{"formula": "Ru_2 on clean Si(100)-p(2×2) with buckled dimers", "case": "lowest energy found, reactions with the surface allowed", "xc": "rev-vdW-DF2", "remark": "the same calculation in r2SCAN+rVV10 missed its lab check; it reacts with the surface, and a lower structure may well be missing", "average adatom–adatom binding energy per atom of the cluster, isolated-adatom reference (positive = attractive) [eV]": 0.76, "formation energy per atom with respect to bulk metal [eV]": 1.00, "binding energy per atom relative to free atoms (positive = bound) [eV]": 6.16}
{"formula": "Cu_2 cluster on the clean Ti-terminated TiN(111) surface", "case": "most stable configuration found, no reaction with the surface", "xc": "GGA-PBEsol", "remark": "the same calculation in r2SCAN+rVV10 missed its lab check; the program warned about an electronic state; the slab's magnetism may be an artefact", "average adatom–adatom binding energy per atom of the cluster, isolated-adatom reference (positive = attractive) [eV]": 0.11, "single-atom removal energy, referenced to an isolated adatom on the surface [eV]": 0.23, "formation energy per atom with respect to bulk metal [eV]": 0.12, "binding energy per atom relative to free atoms (positive = bound) [eV]": 3.96}
{"formula": "Pt6 cluster on Mo(110)", "case": "most stable configuration found, no reaction with the surface", "xc": "GGA-PBEsol", "remark": "the same calculation in r2SCAN+rVV10 missed its lab check", "average adatom–adatom binding energy per atom of the cluster, isolated-adatom reference (positive = attractive) [eV]": 0.23, "single-atom removal energy, referenced to an isolated adatom on the surface [eV]": 0.32, "formation energy per atom with respect to bulk metal [eV]": -0.72, "E_4 + E_2 − E_N (adsorbed clusters, N the total number of atoms) [eV]": 0.56, "E_3 + E_3 − E_N (adsorbed clusters, N the total number of atoms) [eV]": 0.59}
{"formula": "a 4-atom Cu cluster on α-cristobalite SiO2(101) with 4.9 single silanols per nm²", "case": "lowest form found, unreacted with the surface", "xc": "GGA-PBEsol", "remark": "the same calculation in r2SCAN+rVV10 missed its lab check; the flat form isn't level", "average adatom–adatom binding energy per atom of the cluster, isolated-adatom reference (positive = attractive) [eV]": 1.50, "formation energy per atom with respect to bulk metal [eV]": 1.97, "binding energy per atom relative to free atoms (positive = bound) [eV]": 2.11, "E_2 + E_2 − E_N (adsorbed clusters, N the total number of atoms) [eV]": 0.99}
{"formula": "In4/MoS₂ monolayer, freestanding, with 1 in 16 top S atoms vacant", "case": "most stable configuration found, no reaction with the surface", "xc": "rev-vdW-DF2", "remark": "the same calculation in r2SCAN+rVV10 missed its lab check; each separated part has a vacancy of its own; the flat form isn't level", "average adatom–adatom binding energy per atom of the cluster, isolated-adatom reference (positive = attractive) [eV]": -0.24, "single-atom removal energy, referenced to an isolated adatom on the surface [eV]": -0.25, "E_2 + E_2 − E_N (adsorbed clusters, N the total number of atoms) [eV]": -0.17}
{"formula": "supported Ru_3 cluster on bare AlN(101̄0)", "case": "most stable configuration found, no reaction with the surface", "xc": "rev-vdW-DF2", "remark": "the same calculation in r2SCAN+rVV10 missed its lab check; the flat form isn't level", "average adatom–adatom binding energy per atom of the cluster, isolated-adatom reference (positive = attractive) [eV]": 0.91, "single-atom removal energy, referenced to an isolated adatom on the surface [eV]": 0.87, "formation energy per atom with respect to bulk metal [eV]": 2.68, "binding energy per atom relative to free atoms (positive = bound) [eV]": 4.48}
{"formula": "Ni3 cluster on Ru(0001)", "case": "most stable configuration found, no reaction with the surface", "xc": "RPBE", "remark": "the same calculation in r2SCAN+rVV10 missed its lab check", "average adatom–adatom binding energy per atom of the cluster, isolated-adatom reference (positive = attractive) [eV]": 0.20, "single-atom removal energy, referenced to an isolated adatom on the surface [eV]": 0.43, "formation energy per atom with respect to bulk metal [eV]": 0.33, "binding energy per atom relative to free atoms (positive = bound) [eV]": 3.80}
{"formula": "Pt5 cluster on Ta(110)", "case": "most stable configuration found, no reaction with the surface", "xc": "GGA-PBEsol", "remark": "the same calculation in r2SCAN+rVV10 missed its lab check", "average adatom–adatom binding energy per atom of the cluster, isolated-adatom reference (positive = attractive) [eV]": 0.03, "single-atom removal energy, referenced to an isolated adatom on the surface [eV]": 0.08, "formation energy per atom with respect to bulk metal [eV]": -1.27, "E_3 + E_2 − E_N (adsorbed clusters, N the total number of atoms) [eV]": 0.25}
{"formula": "Ta5 cluster adsorbed on the bare (100) surface of distorted cubic TaN", "case": "most stable configuration found, no reaction with the surface", "xc": "RPBE", "remark": "the same calculation in r2SCAN+rVV10 missed its lab check; rests on an intact structure that is metastable against reacting with the surface; a soft, vacancy-free slab, unlike the real crystal", "average adatom–adatom binding energy per atom of the cluster, isolated-adatom reference (positive = attractive) [eV]": 1.64, "formation energy per atom with respect to bulk metal [eV]": 1.51, "binding energy per atom relative to free atoms (positive = bound) [eV]": 5.96, "E_3 + E_2 − E_N (adsorbed clusters, N the total number of atoms) [eV]": 2.77}
{"formula": "supported Co_4 cluster on a single layer of WSe₂", "case": "most stable configuration found, no reaction with the surface", "xc": "r²SCAN+rVV10", "remark": "this method missed its lab check; rests on an intact structure that is metastable against reacting with the surface", "average adatom–adatom binding energy per atom of the cluster, isolated-adatom reference (positive = attractive) [eV]": 0.76, "single-atom removal energy, referenced to an isolated adatom on the surface [eV]": 1.25, "binding energy per atom relative to free atoms (positive = bound) [eV]": 2.47, "E_2 + E_2 − E_N (adsorbed clusters, N the total number of atoms) [eV]": 1.13}
{"formula": "Al_5 on clean monoclinic HfO₂(1̄11)", "case": "most stable configuration found, no reaction with the surface", "xc": "r²SCAN+rVV10", "remark": "this method missed its lab check; rests on an intact structure that is metastable against reacting with the surface", "average adatom–adatom binding energy per atom of the cluster, isolated-adatom reference (positive = attractive) [eV]": 0.54, "single-atom removal energy, referenced to an isolated adatom on the surface [eV]": 0.92}
{"formula": "supported Mo_2 cluster on bare NiAl(110)", "case": "most stable configuration found, no reaction with the surface", "xc": "r²SCAN+rVV10", "remark": "this method missed its lab check", "average adatom–adatom binding energy per atom of the cluster, isolated-adatom reference (positive = attractive) [eV]": 0.89, "single-atom removal energy, referenced to an isolated adatom on the surface [eV]": 1.77, "formation energy per atom with respect to bulk metal [eV]": 2.27, "binding energy per atom relative to free atoms (positive = bound) [eV]": 3.72}
{"formula": "a 2-atom Pt cluster on monolayer h-BN", "case": "lowest form found, unreacted with the surface", "xc": "rev-vdW-DF2", "remark": "the same calculation in r2SCAN+rVV10 missed its lab check", "average adatom–adatom binding energy per atom of the cluster, isolated-adatom reference (positive = attractive) [eV]": 0.70, "single-atom removal energy, referenced to an isolated adatom on the surface [eV]": 1.40, "formation energy per atom with respect to bulk metal [eV]": 3.40}
{"formula": "Mn4 cluster on Cu(111)", "case": "most stable configuration found, no reaction with the surface", "xc": "r²SCAN+rVV10", "remark": "this method missed its lab check", "average adatom–adatom binding energy per atom of the cluster, isolated-adatom reference (positive = attractive) [eV]": 0.15, "single-atom removal energy, referenced to an isolated adatom on the surface [eV]": 0.26, "binding energy per atom relative to free atoms (positive = bound) [eV]": 2.86, "E_2 + E_2 − E_N (adsorbed clusters, N the total number of atoms) [eV]": 0.59}
{"formula": "a 6-atom Mn cluster on graphene", "case": "lowest form found, unreacted with the surface", "xc": "r²SCAN+rVV10", "remark": "this method missed its lab check", "average adatom–adatom binding energy per atom of the cluster, isolated-adatom reference (positive = attractive) [eV]": 1.24, "single-atom removal energy, referenced to an isolated adatom on the surface [eV]": 2.16, "binding energy per atom relative to free atoms (positive = bound) [eV]": 1.65, "E_4 + E_2 − E_N (adsorbed clusters, N the total number of atoms) [eV]": 3.18, "E_3 + E_3 − E_N (adsorbed clusters, N the total number of atoms) [eV]": 2.97}
{"formula": "supported Ir_5 cluster on bare GaN(101̄0)", "case": "most stable configuration found, no reaction with the surface", "xc": "GGA-PBEsol", "remark": "the same calculation in r2SCAN+rVV10 missed its lab check; a larger cell may hold a lower, longer shape", "average adatom–adatom binding energy per atom of the cluster, isolated-adatom reference (positive = attractive) [eV]": 1.86, "single-atom removal energy, referenced to an isolated adatom on the surface [eV]": 2.60, "formation energy per atom with respect to bulk metal [eV]": 2.31, "binding energy per atom relative to free atoms (positive = bound) [eV]": 6.07, "E_3 + E_2 − E_N (adsorbed clusters, N the total number of atoms) [eV]": 2.13}